Rb2OsF2Br4 (C2/m), Ta substituting for Os, 1 in 4 by MS-PBEl (remark: doubtful: it includes the strain energy of another functional's geometry) -> substitution energy -5.3 eV
YNb2Pd9 (P4/mmm, tetragonal), substitutional tungsten on the niobium site (W(Nb)), substitution level 1/8 by rMS-RPBEl (remark: doubtful: it includes the strain energy of another functional's geometry) -> substitution energy 2.1 eV
LaPd4P2 (P42/mnm), C substituting for P, 1 in 8 by PET-OMAD-S (machine-learned potential) -> substitution energy 3.9 eV
In6GaAs3Sb4 (P1, triclinic), substitutional phosphorus on the arsenic site (P(As)) (next to 1 Ga and 3 In), substitution level 1/6 by vdW-DF3-opt2 (remark: doubtful: it includes the strain energy of another functional's geometry) -> substitution energy 0.1 eV